DFT results

Y4RhPd2 (R-3m) / r2SCAN / spectral width of the hyperbolic regime 0.00 eV / average imaginary part of the interband relative permittivity (800–2500 nm) 36
C17H12N2O (P-1) / r2SCAN+rVV10 / mean Bader charge on carbon atoms 0.16 e / mean Bader charge on hydrogen atoms 0.07 e / mean Bader charge on oxygen atoms -1.14 e / mean Bader charge on nitrogen atoms -1.26 e
Co5PdPt6 (Cmmm) / r2SCAN / mean Co Bader volume 10.0 Å³ / mean Pd Bader volume 14.2 Å³ / mean Pt Bader volume 16.8 Å³
NbZn3Ga3 (R-3m) / r2SCAN / formation energy per atom -0.20 eV/atom